{"formula": "Ca4Au5Ge3", "sg": "Cm", "case": "(001)-oriented surface", "xc": "r2SCAN meta-GGA", "γ_surf [J/m2]": 0.70}